When RbSnScF₆ (#1) is calculated with GGA-PBEsol, the electron band mass is 0.99 m_0.

When Na₂AgBi (#63) is calculated with HISS, the electron band mass is 0.17 m_0.

We ran mBEEF on CdZnSnSe4 (I-4) and found that its electron band mass is 0.18 m_0.

We ran r2SCAN meta-GGA on Sc₂GaAl₃P₆ (#157) and found that its electron band mass is 1.33 m_0.

When MgAlInSe4 (Imma) is calculated with optB86b-vdW, the electron band mass is 0.34 m_0.

We ran GGA-PBEsol on HgAt₂ (#137) and found that its electron band mass is 0.07 m_0.

When SrMg₂S₃ (#164) is calculated with mBJ, the electron band mass is 0.55 m_0.

When LaPbO2Br (I4mm) is calculated with r2SCAN meta-GGA, the electron band mass is 0.47 m_0.

When KNaMg₂As₂ (#99) is calculated with r2SCAN meta-GGA, the electron band mass is 0.17 m_0.

We ran DFT-LDA on Cs2SeSO5 (P1) (remark: doubtful) and found that its electron band mass is 3.56 m_0.

We ran GGA-PBEsol on stannite-type Cu₂ZnSiS₄ and found that its electron band mass is 0.20 m_0.

We ran r2SCAN meta-GGA on Al4As3Sb (P3m1) and found that its electron band mass is 0.17 m_0.